Simulation summary

HSE06 on r2SCAN geometries gives an O atom (bonded to 2 Ga and 1 Zn; 3.28 Å from the defect) at an O vacancy (charge +2; the missing O was bonded to 2 Ga and 1 Zn; nearest metals Zn at 2.0 Å, Ga at 2.4 Å, Ga at 3.0 Å, Zn at 3.5 Å and In at 3.6 Å) in amorphous indium gallium zinc oxide with an atomic ratio of In:Ga:Zn = 1:4:1 (remark: such values missed their lab check; a learned potential made the glass) a C_Q (e²qQ/h) of ¹⁷O of 6.47 MHz.
PBEsol ΔSCF on r2SCAN+rVV10 geometries gives an N atom (in C7H11NZr; bonded to 2 C and Zr; accepting an H bond from O) of the adsorbed product of the step O-H* + O-Zr(C5H5)(NMe2)2* → (O)2Zr(C5H5)(NMe2)* + HNMe2 (earlier: ZrCp(NMe2)3 binds at O-H and loses NMe2 as HNMe2) on (0001)-oriented hexagonal La2O3 with a hydroxylated surface carrying 10.0 OH sites per nm² (coverage = 0.83/nm2) (remark: not checked against measurements; one of several forms of this termination; the surface is metastable, as it has a lower form; the product may have lower forms; a little less sure, as it converged slowly) a N 1s BE shift relative to the average over 3 N atoms with 2 C and one Zr neighbor in free ZrCp(NMe2)3 molecules of -1.86 eV.
rev-vdW-DF2 predicts that the TS for inward diffusion of S into the stepped Ru(10-15) surface (S coverage 1.0 atoms/nm², between the most stable surface site and the most stable subsurface site up to 2.15 Å deep) (remark: the saddle leads to a state with a displaced host atom) has a largest host-lattice atomic displacement u_max of 2.28 Å and an energy cost of distorting the host lattice of 4.26 eV.
PBEsol ΔSCF on r2SCAN+rVV10 geometries predicts that a surface N atom (bonded to H and 3 Ti, and to Ti of the adsorbate; donating an H bond to I; 0.1 Å above the adsorbate-free surface's top heavy atom; one of 2 alike) beside the adsorbed product of the step N-H* + TiI4 → N-TiI3* + HI on (111) face of TiN with NH filling all positions of the missing next nitrogen layer (coverage = 1.08/nm2) (remark: its lab check passed, but had no case like this; an idealized termination; the product may have lower forms) has a BE(N 1s) relative to the Fermi edge with single-line experimental calibration of 397.10 eV and a N 1s BE shift from the substrate signal of -0.34 eV.
HSE06-D3(BJ)//r2SCAN+rVV10 gives the reaction B-N-H* + AlCl3 → B-N-AlCl2* + HCl (next cycle's ligand exchange; following N-H* + BCl3 → N-BCl2* + HCl and then N-BCl2* + NH3 → N-BCl(NH2)* + HCl and then N-BCl(NH2)* + NH3 → N-B(NH2)2* + HCl; the grafted B is bonded to one NH of the surface) on β-Si3N4(0001) slab with 6.0 NH2 and 6.0 NH surface sites per nm² (cell area 1.50 nm²) a vacuum-referenced LUMO level of the slab after the step and desorption of any gaseous product of -1.37 eV.
r2SCAN predicts that wurtzite-structure GaN containing 16.7 at.% calcium and 8.33 at.% niobium relative to total cations (zero stress, one Ga36Ca8Nb4N48 SQS supercell, coherent switching path through the planar layered-hexagonal structure) (remark: the same calculation in r2SCAN+rVV10 missed its lab check; real films switch at far lower fields) has an intrinsic Ec from the steepest slope of the path (forward) of 34.4 MV/cm and an Ec,int from the path's maximum slope, backward direction of 31.6 MV/cm.
r2SCAN ΔSCF on HSE06 geometries gives an In atom (bonded to 5 O at 2.07 to 2.24 Å; 3.1 Å from the defect's centre; 3.3 Å into the amorphous In2O3 from the interface) at an O vacancy with added N (charge +4; spin moment 1 μB; 0.3 Å into the amorphous In2O3 from the interface) in a stack of bilayer of a-HfO2 on top of a-In2O3 (remark: atoms' shifts narrowly missed their lab check; one small model of the interface; the mean of any spin-split line; includes a wider rearrangement of the stack; atoms move off their sites) an In 3d CLS vs. the same atom with the defect absent of 0.89 eV.
HSE06 predicts that Ir substituting for Zr in monoclinic ZrO2 (space group P21/c) (M_tot = 4 μ_B at q = +3, M_tot = 3 μ_B at q = +2) (remark: the spin is unsure; such energies were too low in their lab check) has a photon energy of vertical emission on electron capture at charge +3, if radiative of 3.81 eV.
ωB97M-V/SMD//B3LYP-D4 predicts that the third intermediate (INT3) in the aqueous hydrolysis of the Si-N bond of SiF3-NHCH3, a cluster model of SiCN (3 further explicit waters, in pure water, associative path; at this point: adduct) has a Si-N WBO (bond to leaving group) of 0.44, an IAO charge on the central Si atom of 2.01 e, an IAO charge on the leaving N of -0.63 e and a Wiberg bond order (WBO) of the new silicon–oxygen bond of 0.75.
r2SCAN predicts that a Mg–Ti defect pair (Mg_Si–Ti_Si) in 4H-SiC (space group P63mc) (4H polytype, charge 0, C1 symmetry, local vibrational mode: the highest of 4, mostly of atoms other than the defect's Mg, in a phonon gap) (remark: the ground state's spin is unsure) has a kinetic energy distribution (KED) fraction for one carbon atom 2.05 Å from the defect's magnesium of 0.58, a fraction of the mode's kinetic energy localized on the defect's Mg atom of 0.09 and a squared amplitude of the normalized mass-weighted eigenvector on a Ti atom close to the defect of 0.07.
HSE06 gives near-interfacial V_O defect with one H atom added, a-Al2O3 on a-SiO2 (0.5 Å into the a-SiO2 from interface 1) (remark: one site in one model) a total spin magnetic moment (q = +1) of 0.00 Bohr magnetons, a nearest-neighbor distance of the H atom, to Si, charge state +1 of 1.453 Å and an IAO charge of the H atom, charge state +1 of -0.13 e.
HSE06 on r2SCAN geometries predicts that an O atom (bonded to 1 In and 3 Zn; 2.98 Å from the defect) at interstitial H (charge -1; as a hydroxyl; nearest metals Zn at 2.4 Å, Zn at 2.4 Å, Zn at 2.7 Å, Zn at 2.8 Å and Zn at 2.9 Å) in amorphous In-Zn oxide (In:Zn = 1:3) (remark: such values missed their lab check; a learned potential made the glass; it may ionize in a larger cell; metals trap two of the electrons, and in HSE06 such forms are almost never as stable as charge +1; includes a lasting rearrangement of the glass) has a C_Q (e²qQ/h) of ¹⁷O of -2.69 MHz.
r2SCAN-D4/SMD//B3LYP-D4 gives the aqueous cleavage of the Ga-O bond of Ga(OH)2(H2O)-OSn(OH)3 (a cluster model of an oxide of In, Ga, Zn or Sn, such as IGZO or ITO) by HF2⁻ (microsolvated by 3 extra waters, 1 mol/L etchant, metal binds the entering ligand first) (remark: this method missed its lab check; the change with temperature is unreliable; the metal has fewer neighbors than in many solids, so may react far more easily than its film; the metal may hold too few waters; ωB97M-V's barriers on metals are below measured ones; forms with a further bridge, which can be much lower, were left out) a log10(k_Eyring/s⁻¹) per bond at 80 °C with 1 mol/L etchant of 7.1.
ωB97X-D3(BJ) gives the reactant adduct in the vapor-phase protolysis step Ta(CH3)3Cl2 + N2H4 → Ta(NH2NH)(CH3)3Cl + HCl (in the singlet electronic state) a H–Cl distance (bond formed in the reaction) of 2.65 Å and a Mayer bond order of the H–Cl bond formed in the reaction of 0.02.
r2SCAN gives a free-standing 1.19 nm thick (111) film of Ag (space group Fm-3m) (5 atomic layers, with 6.9 N atoms/nm² adsorbed in an ordered layer on the top face) (remark: magnetic here, unlike the bulk, perhaps spuriously; functionals differ widely on its moments; the adsorbed layer is unstable against desorbing as molecules) a maximum atomic magnetic moment of 0.19 Bohr magnetons, an algebraically smallest magnetic moment on any atom (largest moment defined as positive) of 0.00 Bohr magnetons and a signed sum of atomic magnetic moments in the 11-atom cell of 0.24 Bohr magnetons.
TASK on r2SCAN+rVV10 geometries predicts that Cl-doped 2H-MoS2 (P63/mmc) with 2.08% of S sites substituted (7.7×10²⁰ cm⁻³) (bulk layered crystal, periodic neutral dopants, undoped r2SCAN+rVV10 lattice, site symmetry m, no SOC) (remark: not checked against measurements; another form is close in energy, and other methods may prefer it) has an energy of the conduction valley at K relative to the valley between Γ and K (undoped host) of -0.072 eV and a change on doping in the energy of the conduction valley at K relative to the valley between Γ and K of 0.006 eV.
r2SCAN + Kubo-Greenwood on PBEsol geometries gives randomly placed Mo atoms on Al sites in Al (space group Fm-3m) (5.8 per 100 lattice sites, atoms at rest, averaged over directions) a residual electrical resistivity of 47.3 uOhm cm and a ρ_res/c (c = defect concentration) of 8.2 μΩ cm per % of sites.
rev-vdW-DF2//r2SCAN+rVV10 predicts that the etch step *AsH2 + *AsH → *As + AsH3(g) (AsH3 forming from AsH2 and a neighbouring AsH; once the site has reacted with 3 HBr) on adsorbate-free GaAs(110) (cell area 1.35 nm²) (remark: not checked against measurements; the initial surface may have a lower form) has an activation barrier of 0.52 eV.
binary-encounter-Bethe (BEB) theory on G0W0 levels//ωB97X-D3(BJ) gives gaseous NF2Br (name: bromodifluoroamine) (remark: not checked against measurements) a peak position of the electron-impact ionization cross section of 91 eV.
HSE06 ΔSCF on r2SCAN+rVV10 geometries predicts that a C atom (in C4H10Ga; bonded to 3 H and C; C-C 1.53 Å) of the adsorbed product of the step O-H* + GaEt3 → O-GaEt2* + C2H6 on hydroxylated β-Ga2O3(010) surface with 5.8 terminal and 5.8 bridging OH groups per nm² (coverage = 0.73/nm2) (remark: its lab check passed, but had no case like this; the product may have lower forms) has an EB(C 1s) (adsorbate-free surface E_vac = 0, calibrated to one experimental line) of 289.93 eV.
r2SCAN on HSE06 geometries predicts that Fe on Ga's site next to interstitial N in wurtzite GaN (space group P63mc) (charge +1, spin 5/2, about C1 symmetry, nucleus: Ga with 4 N at 1.90 to 2.01 Å, 3.47 Å from the atom with the most spin) (remark: a state with opposed spins is lower; not HSE06's ground state) has a ⁶⁹Ga nuclear quadrupole coupling eQV_zz/h of 48.1 MHz and a net unpaired spin inside the atomic Voronoi polyhedron of 0.038 electrons.
LAK on r2SCAN geometries gives an O atom (bonded to 1 In, 1 Ga and 1 Zn; 3.37 Å from the defect) at two interstitial H from a split H2 (charge 0; as one H on metal and a hydroxyl; the metals nearest to either H are Zn at 1.7 Å, Zn at 1.7 Å, Zn at 2.3 Å, Ga at 2.4 Å and Ga at 2.6 Å) in low-density amorphous InGaZnO4 (5.53 g/cm³) (remark: such values missed their lab check; a learned potential made the glass) a C_Q (e²qQ/h) of ¹⁷O of 4.34 MHz.
r2SCAN+rVV10 predicts that the reaction Si-CH3 + HBr → Si-Br + CH4 of one molecule with one Si-CH3 bond in Si40C44H60 model of a-SiC:H at 42 at% H (d(Si–C) = 1.89 Å, bond selected for a low-lying product, attacked Si 4-fold coordinated by C, leaving C bonded to 3 H and 1 Si, angles 104°, 109°, 122° to the bond) (remark: this method missed its lab check on reaction energies; the glass is a bond-switching model) has a ΔG_rxn (25 °C, gas-phase byproduct, each gas at 1 bar) of -1.24 eV, a ΔG_rxn (400 °C, gas-phase byproduct, each gas at 1 bar) of -1.21 eV and a ΔG_rxn (900 °C, gas-phase byproduct, each gas at 1 bar) of -1.14 eV.
ωB97M-V/SMD//B3LYP-D4 gives the aqueous cleavage of the B-O bond of B(OH)2-OSi(OH)3 (a cluster model of borosilicate glass) by HCl (3 further explicit waters, etchant at 1 mol/L, its parts already together, associative path) (remark: this method missed its lab check) a ΔG of the product complex vs. separated reactants (25 °C) of 56.5 kJ/mol.